First-principles data

Formula  Space group  Case  Functional  Remark  Result
sphalerite ZnTe  -  Fe(i) defect, with the pure elements as reservoirs  r2SCAN+rVV10 with HSE06 band edges  a lower state may be missing; not checked against measurements  formation energy (EF = Eg/2) 2.44 eV; favoured charge state with the Fermi energy at the middle of the band gap 1 e
ordered Mg0.5Zn0.5Se  P-4m2, No. 115  Zr(Zn) defect, an ordered alloy, with the pure elements as reservoirs  r2SCAN+rVV10 with HSE06 band edges  not checked against measurements  formation energy (EF = Eg/2) -0.21 eV; favoured charge state with the Fermi energy at the middle of the band gap 2 e
ordered In0.75Al0.25As  P-43m, No. 215  Sr(In) defect, an ordered alloy, with the pure elements as reservoirs  rev-vdW-DF2 with HSE06 band edges  not checked against measurements  formation energy (EF = Eg/2) 0.34 eV; favoured charge state with the Fermi energy at the middle of the band gap 0.00 e
c-BN  -  Pd(i) defect, with the pure elements as reservoirs  rev-vdW-DF2 with HSE06 band edges  a lower state may be missing; not converged with the cell's size; not checked against measurements  formation energy (EF = Eg/2) 18.26 eV; favoured charge state with the Fermi energy at the middle of the band gap 0.00 e
Al2MgO4 spinel  -  Li(i) defect, with the pure elements as reservoirs  rev-vdW-DF2 with HSE06 band edges  a lower state may be missing; not checked against measurements  formation energy (EF = Eg/2) 0.38 eV; favoured charge state with the Fermi energy at the middle of the band gap 1 e
InAl3P4  P-43m  Rh on In's site, an ordered alloy, with the pure elements as reservoirs  r2SCAN with HSE06 band edges  not checked against measurements  formation energy (EF = Eg/2) 1.77 eV; favoured charge state with the Fermi energy at the middle of the band gap 0.00 e
ordered Mg0.25Zn0.75Se  P-43m, No. 215  Cu(i) defect, an ordered alloy, with the pure elements as reservoirs  HSE  a lower state may be missing; not checked against measurements  formation energy (EF = Eg/2) 0.82 eV; favoured charge state with the Fermi energy at the middle of the band gap 1 e; formation energy in the +1 charge state with the Fermi level at the valence band maximum -0.50 eV
zinc-blende ZnS  F-43m, No. 216  Co(i) defect, with the pure elements as reservoirs  HSE  a lower state may be missing; a hybrid suits this metal reservoir poorly; not checked against measurements  formation energy (EF = Eg/2) 1.26 eV; favoured charge state with the Fermi energy at the middle of the band gap 1 e; formation energy in the +2 charge state with the Fermi level at the valence band maximum -1.31 eV; formation energy in the +1 charge state with the Fermi level at the valence band maximum -0.43 eV; formation energy in the 0 charge state with the Fermi level at the valence band maximum 2.84 eV
Si2CN4  Aea2, No. 41  Pd(i) defect, with the pure elements as reservoirs  rev-vdW-DF2 with HSE06 band edges  a lower state may be missing; not checked against measurements  formation energy (EF = Eg/2) 2.39 eV; favoured charge state with the Fermi energy at the middle of the band gap 0.00 e
zircon (ZrSiO4)  -  Zn(i) defect, with the pure elements as reservoirs  HSE  a lower state may be missing; not checked against measurements  formation energy (EF = Eg/2) 2.28 eV; favoured charge state with the Fermi energy at the middle of the band gap 2 e; formation energy in the +2 charge state with the Fermi level at the valence band maximum -4.18 eV; formation energy in the +1 charge state with the Fermi level at the valence band maximum 0.91 eV; formation energy in the 0 charge state with the Fermi level at the valence band maximum 6.28 eV
ordered AlSb0.75As0.25  P-43m, No. 215  W(Al) defect, an ordered alloy, with the pure elements as reservoirs  rev-vdW-DF2 with HSE06 band edges  not checked against measurements  formation energy (EF = Eg/2) 4.12 eV; favoured charge state with the Fermi energy at the middle of the band gap 1 e
Ga3AlP4  P-43m  Mg on Ga's site, an ordered alloy, with the pure elements as reservoirs  r2SCAN with HSE06 band edges  not checked against measurements  formation energy (EF = Eg/2) 0.12 eV; favoured charge state with the Fermi energy at the middle of the band gap -1 e